We ran r2SCAN on Ba$_{6}$Mg$_{6}$AsP$_{5}$H$_{6}$ (space group P31m) and found that its formation energy is -0.97 eV/atom.
We ran LDA on AlInSe$_{2}$ (space group Cm) (remark: doubtful: it includes the strain energy of another functional's geometry) and found that its formation energy is -0.60 eV/atom.
When Hf$_{3}$Zr$_{3}$GaSb$_{2}$ (space group P$\bar{6}$2m) is calculated with HSE06 (remark: doubtful: it includes the strain energy of another functional's geometry), the formation energy is -0.73 eV/atom.
We ran PBEsol on Be$_{2}$GeSiAs$_{2}$P$_{2}$ (space group P1) and found that its formation energy is -0.26 eV/atom.
We ran PBEsol on Zr3Nb3Sn2Pb (space group P-62m) and found that its formation energy is -0.17 eV/atom.
When Cu4In4TeSe3S4 (space group P1) is calculated with vdW-DF2, the formation energy is -0.48 eV/atom.
When Ti3MoWRh (space group I4/mmm) is calculated with LDA (remark: doubtful: it includes the strain energy of another functional's geometry), the formation energy is -0.33 eV/atom.
When Co3Ag (space group Pmmn) is calculated with HSE06, the formation energy is 0.06 eV/atom.
We ran BEEF-vdW on W$_{2}$S$_{3}$Se (space group P2/m) and found that its formation energy is -0.75 eV/atom.
We ran MACE-MPA-0+D3(BJ) (machine-learned potential) on Ag2TlAlS4 (space group I-4) and found that its formation energy is -0.50 eV/atom.
We ran PET-OMat-S+D3(BJ) (machine-learned potential) on Ga$_{5}$As$_{4}$Sb (space group I$\bar{4}$) and found that its formation energy is -0.24 eV/atom.
When K$_{4}$SnPbSe$_{2}$Te$_{2}$ (space group Pm) is calculated with PBEsol, the formation energy is -0.81 eV/atom.
When La$_{2}$Zn$_{2}$SiGe (space group C222$_{1}$) is calculated with PBEsol, the formation energy is -0.66 eV/atom.
When InGa$_{4}$P$_{2}$N$_{2}$Sb (space group Cm) is calculated with PET-OMat-S (machine-learned potential), the formation energy is -0.16 eV/atom.
When HfTiGe$_{4}$ (space group Amm2) is calculated with PBEsol, the formation energy is -0.53 eV/atom.
We ran r2SCAN on PdCu$_{5}$ (space group Cmmm) and found that its formation energy is -0.07 eV/atom.